crystal  space group  system  method  remark  result
indium gallium zinc oxide  R3m  Co at an interstitial site (Co_i)  DD-RSH-CAM  this charge state isn't settled  nearest-neighbour Co–O distance, charge state +2 2.04 Å
a-GaZnO (Ga:Zn = 2:1)  -  Ga atom (bonded to 4 O at 1.83 to 1.87 Å) (the 2nd highest in coupling of 3 such), non-defective cell, melt-quench realization 4  LAK on r2SCAN geometries  such values missed their lab check; a learned potential made the glass  C_Q(⁷¹Ga) 11.2 MHz
Si(100)-(2×1), with one H on each dimer atom  -  band of the skeletal bend at CH bonded to two C and Hf (mixed with the antisymmetric Hf-C stretch of CH bonded to two C and Hf; skeletal bend at C bonded to three C and Hf; the 3rd highest in wavenumber of 3 such; one mode per cell) at the reacting site after the step Si-H* + Hf(MeCp)2Me(OMe) → Si-Hf(MeCp)2(OMe)* + CH4, 1.2 nm² cell  rev-vdW-DF2  not checked against measurements; the product may have lower forms  IR intensity per cell with the field normal to the surface 0.1 km/mol
OH-terminated SiO2(101) (α-cristobalite, single silanols, 4.9 OH nm⁻²)  -  etch step (*O)2(*S)SiF + HF(g) + NH3(g) → (*O)2SiF2 + *SH + NH3(g) (HF breaking the Si-S back bond, with NH3 as the proton's relay; S in place of one of the site's O neighbours), 1.63 nm² surface cell  HSE06-D3(BJ)//r2SCAN+rVV10 with a CCSD(T) cluster correction  r2SCAN+rVV10 missed its lab check on barriers  transition-state energy relative to the separated reactants -0.33 eV; reverse barrier from the adsorbed products 0.51 eV
Bi_W substitutional defect in amorphous WSi2  -  averaged over the different sites  PBEsol on r2SCAN geometries  not checked against measurements; a learned potential made the glass; some hops don't start from their lowest state; some hops differ from the host atom's; other atoms move most in some hops; some hops end in hardly any well; sites were chosen for an easy hop of the host's atom  vacancy-assisted diffusion activation energy measured from the W self-diffusion value (difference of migration barriers, less the binding to the vacancy) -2.59 eV
hexagonal gallium nitride  -  B-Li pair (B_Ga–Li_Ga), q = -2  r²SCAN  such values missed their lab check  N 1s initial-state CLS (binding-energy scale, perfect-crystal reference) of one atom at a distance of 1.0 Å from the defect centre -1.65 eV; N 1s binding-energy shift from the defect-free crystal in the initial-state approximation (average of 2 atoms 2.3 Å from the defect center) -0.56 eV; initial-state N 1s core-level binding-energy shift relative to the perfect crystal (single atom 2.6 Å from the defect center, lower value of the 2 inequivalent sites at that distance) -1.89 eV; N 1s BE shift vs. defect-free bulk in the initial-state approximation (single atom 2.6 Å from the defect centre, higher-valued of 2 environments at this distance) -1.83 eV; N 1s initial-state CLS (binding-energy scale, perfect-crystal reference) of one atom at a distance of 3.1 Å from the defect centre -0.52 eV; N 1s initial-state CLS (binding-energy scale, perfect-crystal reference) of one atom at a distance of 3.4 Å from the defect centre -1.76 eV
titanium carbide  Fm-3m  Os dissolved, element-rich limits at μi = μi(pure element) or where a vacancy formation energy reaches zero, other compounds neglected  PBEsol on r2SCAN geometries  the same calculation in r2SCAN missed its lab check; this route is in doubt  equilibrium activation energy Q for diffusion via Ti vacancies in the Ti-rich limit, measured from its lowest-energy site 10.46 eV; activation energy for C-vacancy-mediated diffusion at equilibrium under Ti-rich conditions, referenced to the most stable site 5.47 eV; activation energy for Ti-vacancy-mediated diffusion at equilibrium under C-rich conditions, referenced to the most stable site 9.80 eV; equilibrium activation energy Q for diffusion via C vacancies in the C-rich limit, measured from its lowest-energy site 7.48 eV
gas-phase reaction Hf(CH3CH(CH3)O)4 + SiH3NHSiH3 → Hf(CH3CH(CH3)O)3(N(SiH3)2) + CH3CH(CH3)OH  -  second reactant: a molecular model of an imide bridge; surface modeled: silicon nitride  ωB97X-D3(BJ)  -  reaction entropy change ΔS at 298 K and a pressure of 1 bar -11.1 J/(mol K); zero-point energy correction to the reaction enthalpy 2.8 kJ mol⁻¹
monoclinic ZrO2  P21/c  Ge on Zr's site next to Ge on Zr's site, charge +1, spin 1/2, about Ci symmetry, nucleus: Ge with 5 O at 1.82 to 1.96 Å, part of the defect, 1.85 Å from the atom with the most spin, mean of 2 alike  PBEsol on HSE06 geometries  the sign means little, as η is near 1  nuclear quadrupole coupling constant CQ of ⁷³Ge 22.2 MHz
tungsten  Im-3m  step edge parallel to [01-1] (vicinal tilt toward (111)) between (211) terraces, obtained from the unreconstructed stepped (855) surface with single-layer steps and 11.8 Å terraces  r2SCAN+rVV10 on rescaled PBEsol geometries  run without spin, though a magnetic state lies lower; such dipoles came out smaller than the few measured ones  electric dipole moment of one repeat length of step (positive for work function change ΔΦ < 0) 0.169 D
intralayer O interstitial in free-standing monolayer 2H-MoTe2  -  -  HSE06  may be a broken-symmetry spin state; such sites, shapes and spins missed their lab check  net spin magnetic moment (q = -1) 1 μB
gas-phase dissociative electron attachment e⁻ + ScCl2(NHtBu) → ScCl2 + NHtBu⁻  -  -  ωB97M-V//ωB97X-D3(BJ)  not checked against measurements; unsure, as CCSD(T) disagrees  thermochemical onset at 0 K 3.39 eV
the reaction SiFN(CH3)2* → N(CH3)2* + SiF* on Ni/Si-terminated NiSi(010) (axes b < a < c)  -  -  rev-vdW-DF2  -  nitrogen-silicon distance in the activated complex (bond being broken) 2.66 Å; TS imaginary mode frequency with a frozen slab (absolute value) 140 cm⁻¹; net adsorbate charge at the transition state from Bader analysis -0.48 e; ZPVE correction to the forward barrier height -0.05 eV
a-InGaZnO (In:Ga:Zn = 4:1:1)  -  In atom (bonded to 5 O at 2.08 to 2.17 Å), non-defective cell, melt-quench realization 5  r2SCAN with semicore states  such values missed their lab check, which had only other elements; a learned potential made the glass  C_Q(¹¹⁵In) 423 MHz
copper iodide  F-43m  tensile loading in the [111] direction, uniaxial stress state  r²SCAN  -  bond distance r_Cu–I (bond with the largest elongation, ε_tensile = 12.5%) 2.748 Å; bond distance r_Cu–I (bond with the largest elongation, ε_tensile = 13.8%) 2.815 Å; bond distance r_Cu–I (bond with the largest elongation, ε_tensile = 14.4%) 2.860 Å; bond distance r_Cu–I (bond with the largest elongation, ε_tensile = 15%) 3.483 Å
bare (001) surface of monoclinic HfO2  -  surface Hf atom (bonded to 5 O and H, and to Si of the adsorbate; 0.9 Å below the adsorbate-free surface's top heavy atom) beside intact adsorbed SiHMe3, adsorption density 0.95 nm⁻²  r2SCAN ΔSCF on r2SCAN+rVV10 geometries  its lab check passed, but had no case like this; the surface is metastable, as it has a lower form; its calibration, in a metal, may not carry over; at best metastable, as a reacted form is lower; less sure for a transition metal in a compound  binding energy Eb of the hafnium 4f7/2 level with respect to the vacuum level of the surface without adsorbates (calibrated to one measured line) 22.12 eV
O interstitial in amorphous In-Ga-Zn-O (In:Ga:Zn = 3:1:1)  -  mean value over the sites  HSE06 (relaxed in HSE06) + transition-state theory with r2SCAN prefactors  a learned potential made the glass; not checked against measurements; it may sooner change its charge at most sites; a lower hop is often missed  lg of the lowest-barrier migration-hop rate of the surplus oxide ion in s⁻¹, charge -2, at 100 °C 0.8; lg of the lowest-barrier migration-hop rate of the surplus oxide ion in s⁻¹, charge -2, at 250 °C 4.3; lg of the lowest-barrier migration-hop rate of the surplus oxide ion in s⁻¹, charge -2, at 400 °C 6.2
a shorted capacitor of tetragonal (P4mm) KNbO3 (001) between LaO-ended LaNiO3(001) electrodes  -  17 cation planes thick, ending in NbO2, cubic perovskite LaNiO3 strained to fit the film, started as one domain, polarity named as it started, planes counted from the interface that the polarization points away from  r2SCAN+rVV10  not checked against measurements; the film split into two opposed domains, so its polarization and field are only means  N(EF) in cation plane 1 0.50 per eV per cation; N(EF) in cation plane 2 0.0036 per eV per cation; N(EF) in cation plane 3 0.13 per eV per cation; N(EF) in cation plane 4 0.0020 per eV per cation; N(EF) in cation plane 5 0.16 per eV per cation; N(EF) in cation plane 6 0.0030 per eV per cation
aqueous cleavage of the Si-Br bond of Si(SiH3)3-Br (a cluster model of silicon after a halogen's etch) by HO2⁻ (keeping its O-O bond)  -  3 extra explicit H2O, [etchant] = 1 M, associative pathway  ωB97M-V/SMD//B3LYP-D4  this method missed its lab check; the change with temperature is unreliable; rough, as its top isn't a saddle  Gibbs energy of activation at 80 °C taken as the largest increase from the reactants or any preceding minimum 26.6 kJ mol⁻¹; lg(k/s⁻¹) per bond from Eyring theory at 80 °C and c(etchant) = 1 mol/L 8.9
reaction MoO2(acac)2* → MoO(acac)2* + O* on Mo(110) precovered with 9.1 CO per nm²  -  1.75 nm² cell, acac: acetylacetonate  harmonic transition-state theory on optB88-vdW//rev-vdW-DF2  the same calculation in rev-vdW-DF2 missed its lab check on clean surfaces' barriers; the barrier may be too high, as the path starts above the reactants' lowest state; may be too fast, as any rise to the separated fragments isn't counted  log10 k_fwd (s⁻¹) at 200 °C 5.2; log10 k_fwd (s⁻¹) at 300 °C 6.4; log10 k_fwd (s⁻¹) at 400 °C 7.2; log₁₀ of the reaction probability per gas-surface collision at 300 °C, without blocking by the layer 0.0
clean (0001) face of Al2O3 in the alpha phase  -  surface Al atom (bonded to 3 O, and to F of the adsorbate; 0.3 Å above the adsorbate-free surface's top heavy atom; Al-O 1.71 to 1.74 Å, Al-adsorbate F 1.78 Å) beside intact adsorbed SF4, adsorption density 0.73 nm⁻²  PBEsol ΔSCF on r2SCAN+rVV10 geometries  its lab check passed, but had no case like this; partly dissociated, with a bond stretched by over 18%; at best metastable, as a reacted form is lower  Al 2p3/2 CLS relative to the substrate component 0.06 eV
La2O3(s)  P-3m1  etch reaction 1/2 La2O3(s) + 3 Hacnac(g) → La(acnac)3(g) + 1.5 H2O(g) (acnac = 4-iminopent-2-en-2-olate)  HSE06-D3(BJ)//r2SCAN+rVV10  only r2SCAN+rVV10 has a lab check's verdict  net reaction energy per atom removed 0.97 eV
boron phosphide  F-43m  Ga_P at the B core of the 30° Shockley partial dislocation, Burgers vector 1/6⟨112⟩, line along ⟨110⟩, glide plane (111), core structure: glide set, with its core atoms paired along the line, one defect per 12.8 Å of line  HSE06 on r2SCAN geometries  the same calculation in r2SCAN missed its lab check in Si  dislocation binding energy for a Fermi level 0.16 eV above the valence band maximum, positive if attractive 1.39 eV; dislocation binding energy for a Fermi level 1.69 eV above the valence band maximum, positive if attractive 0.20 eV
4H-silicon carbide  -  F-Ga pair (F_C–Ga_Si), 4H polytype, charge +1, spin 1/2, on the hexagonal site of Si and the quasi-cubic site of C, about C1 symmetry, nucleus: Ga with 3 C at 1.94 to 1.95 Å, part of the defect, 3.44 Å from the atom with the most spin  DD-PBE0 on HSE06 geometries  this charge is never the stable one  CQ(⁶⁹Ga) 108 MHz; net spin within the atom's Voronoi cell 0.061 electrons